Calculated properties

At the G0W0@ωB97X-D3(BJ)//ωB97X-D3(BJ) level, gaseous GeH(vinyl) (name: hydrido(vinyl)germanium) shows a binding energy of occupied level 7 counted down from the HOMO, degenerate levels counted once of 19.3 eV.
According to HSE06 on r2SCAN+rVV10 geometries, Mg/Ge co-substituted GaN in the layered hexagonal phase, kept flat, with cation-site fractions of 25% and 25%, respectively (fully relaxed Ga24Mg12Ge12N48 supercell, one special quasi-random structure) (remark: not checked against measurements) has a relative energy with respect to the wurtzite phase of 386.2 meV per formula unit.
According to G0W0@ωB97X-D3(BJ)//ωB97X-D3(BJ), gaseous Te(NMe2) (name: (dimethylamido)tellurium) (remark: not checked against measurements) has a binding energy of occupied level 7 counted down from the HOMO, degenerate levels counted once of 12.4 eV, a binding energy of occupied level 8 counted down from the HOMO, degenerate levels counted once of 13.7 eV, a binding energy of occupied level 9 counted down from the HOMO, degenerate levels counted once of 14.3 eV, a binding energy of occupied level 10 counted down from the HOMO, degenerate levels counted once of 15.6 eV, a binding energy of occupied level 11 counted down from the HOMO, degenerate levels counted once of 15.7 eV and a binding energy of occupied level 12 counted down from the HOMO, degenerate levels counted once of 15.9 eV.
At the DFT (r2SCAN) level, tetragonal WSi2 in I4/mmm (C11b structure, uniaxial tension along [111], all other stress components relaxed) (remark: not checked against measurements; approximate; only a few wavevectors were tested) shows a σ_true at first loss of stability (by phonon softening) of 37.5 GPa and a tensile engineering strain at first instability of 11.4 %.
According to rev-vdW-DF2, the band of the bend of NH bonded to Hf and N (mixed with the rock of CH3 bonded to N; the higher in wavenumber of 2 such; one mode per cell) at the reacting site after the step O-HfCl3* + Me2NNH2 → O-HfCl2(NHNMe2)* + HCl (earlier: HfCl4 binds at O-H and loses Cl as HCl) on α-cristobalite SiO2(101) surface with 4.9 single silanol groups per nm² (cell area 1.6 nm²) (remark: such values missed their lab check in r2SCAN+rVV10; the product may have lower forms) has a harmonic vibrational wavenumber ν̃ of 1252 cm^-1.
At the PBEsol on HSE06 geometries level, substitutional Ti on the Si site next to the C self-interstitial in 4H-SiC (4H polytype, charge -1, spin 1/2, on the quasi-cubic site of Si, about Cs symmetry, nucleus: Si with 4 C at 1.84 to 1.91 Å, 4.39 Å from the atom with the most spin, mean of 2 alike) shows a local spin population from Voronoi analysis of 0.008 electrons.
At the HSE06 ΔSCF on r2SCAN+rVV10 geometries level, a C atom (in CH3; bonded to 3 H, and to Si of the surface) of reacted CH2 (turned into CH3 (with H from the slab, on Si)) on H/Si(111) (1 ML, one H on each top Si) (adsorbed at a surface density of 0.87 × 10¹⁴ per cm²) (remark: not checked against measurements; other products may be lower) shows a C 1s CLS relative to C coordinated to 4 H in an isolated CH4 molecule of -2.09 eV.
At the r2SCAN molecular dynamics level, one impact of a neutral 25 eV Ar atom on uncovered (-111) face of ZrO2 in the monoclinic phase (normal incidence, impact parameters 0.79 Å to O (1.2 Å deep) and 1.61 Å to Zr (1.2 Å deep), slab at 0 K, depth measured from the topmost host atom, positive inward) (remark: one trajectory, not a mean) shows a potential energy gained by the system at time 34.8 fs of 12.33 eV, a potential energy gained by the system at time 51.6 fs of 13.86 eV, a potential energy gained by the system at time 115.3 fs of 14.68 eV, a potential energy gained by the system at time 152.6 fs of 11.45 eV, a potential energy gained by the system at time 188.5 fs of 9.99 eV and a potential energy gained by the system at time 225.1 fs of 8.71 eV.